Calculated properties

crystal; space group; system; method; solution energy of Lu relative to its pure element [eV]; enthalpy of solution of Lu at saturation [eV]; Lu solute misfit volume ΔV [Å^3]
HfTa5C6; C2/m, no. 12; Lu as a dilute alloying solute; DFT (r2SCAN); -1.84; 0.01; 2.0